Computed values

crystal & space group & system & functional & result \\
\hline
ordered Rb$_{0.5}$Li$_{0.5}$C & No. 129 & - & DFT (r2SCAN) & energy of formation 0.06 eV per atom \\
CoGa2VTe6 & P-3m1 & - & r2SCAN+rVV10 & theoretical band gap 0.00 eV \\
La$_4$GdO$_7$ & No. 166 & (0001) surface & DFT (r2SCAN) & surface energy 0.42 J/m² \\
Na2NiSiO4 & P2/m & (111) surface & DFT (r2SCAN) & ionization potential 3.63 eV \\
TaMn$_2$Fe$_6$ & No. 148 & (10$\bar{1}$0) surface & DFT (r2SCAN) & surface energy 2.34 J/m² \\
Na$_2$FeAlMo$_2$O$_{10}$ & No. 1 & - & r2SCAN+U & net moment 0.00 μB per atom \\
V8WGe & R-3m & - & DFT (r2SCAN) & net moment 0.00 μB per atom \\
Y$_2$MnMoO$_6$ & No. 14 & start: HSE06 & G0W0@HSE06 & band gap by G0W0 from HSE06 2.11 eV; least direct gap within one spin by G0W0 from HSE06 2.15 eV; splitting of the conduction edge between the spins by G0W0 from HSE06 0.58 eV; splitting of the valence edge between the spins by G0W0 from HSE06 0.66 eV \\
NiVF4 & P21/c & - & r2SCAN+U & density 4.36 g/cm³; energy above competing phases 53 meV/atom \\
O-form diphosphorus pentoxide & - & - & G0W0@r2SCAN & least direct gap by G0W0 from r2SCAN 9.82 eV; excess of the least direct gap over the band gap by G0W0 from r2SCAN 0.00 eV \\
Cr$_5$Ge & No. 129 & - & DFT (r2SCAN) & theoretical band gap 0.00 eV \\
NiSb$_3$O$_6$ & No. 1 & - & r2SCAN+U+rVV10 & volume 15.6 Å³ per atom \\
HfMn & No. 221 & - & DFT (r2SCAN) & bulk modulus 68 GPa \\
Y$_2$SnBi & No. 166 & - & DFT (r2SCAN) & density 6.81 g/cm³; energy above competing phases 107 meV/atom; states at Fermi level 0.50 per eV per atom \\
Sr$_2$CrTcO$_6$ & No. 148 & - & r2SCAN linear response, Monte Carlo & Curie temperature by linear response 565 K \\
Tl$_3$PbNi$_4$O$_{14}$ & No. 166 & double counting: following, bands: r2scan, kelvin: 600 & r2SCAN+DMFT at 600 K & magnetic ions' share of the states at the poorer edge of the gap by DMFT, taken as 0 if there is no gap or a wide band sets it 0.00 % \\
Al$_2$Hf$_3$N$_5$ & No. 194 & - & DFT (r2SCAN) & energy of formation -1.42 eV per atom \\
TiMnSi & Pnma & - & DFT (r2SCAN) & largest atomic moment 2.92 μB; size of the spin polarisation at Fermi level 0.00 % \\
Pd$_4$Hg$_3$Te$_2$ & No. 115 & - & r2SCAN+rVV10 & density 10.50 g/cm³; cohesive energy 2.93 eV/atom; states at Fermi level 0.47 per eV per atom \\
LaTh$_2$Mn$_3$C$_6$ & No. 38 & - & DFT (PBEsol) & volume 13.4 Å³ per atom \\
BaSr$_6$Ga$_4$HfTa$_4$O$_{24}$ & No. 146 & - & DFT (r2SCAN) & volume 12.6 Å³ per atom \\
ScZrNi2 & Fm-3m & - & DFT (PBEsol) & volume 15.6 Å³ per atom \\
Pd$_2$Au$_2$MoTe$_5$ & No. 2 & spin-restricted & r2SCAN+rVV10 & density 9.40 g/cm³; cohesive energy 3.72 eV/atom; states at Fermi level 0.284 per eV per atom \\
Zr2N2Te & P63/mmc & - & r2SCAN+rVV10 & shear modulus 68 GPa; Young's modulus 177 GPa \\
MoSe & No. 166 & - & r2SCAN+rVV10 & volume 19.3 Å³ per atom \\
Fe$_2$Ru$_3$Ga & No. 123 & - & DFT (r2SCAN) & density 10.18 g/cm³; energy above competing phases 49 meV/atom; cohesive energy 5.28 eV/atom; states at Fermi level 0.75 per eV per atom \\
GaGeF7 & P-1 & - & r2SCAN+rVV10 & energy of formation -2.73 eV per atom \\
Sr8Ru4WTeO24 & C2/m & (001) surface & DFT (r2SCAN) & ionization potential 4.18 eV \\
Li2Nb3O3 & R-3m & - & DFT (r2SCAN) & net moment 0.00 μB per atom \\
KSr$_2$Ti$_2$OsO$_9$ & No. 99 & - & r2SCAN+U & net moment 0.00 μB per atom \\
ordered MoOBr$_{0.5}$Cl$_{2.5}$ & No. 8 & - & r2SCAN+U+rVV10 & net moment 0.00 μB per atom \\
MnAuF$_3$ & No. 1 & - & r2SCAN+U & energy above competing phases 49 meV/atom; states at Fermi level 0.12 per eV per atom \\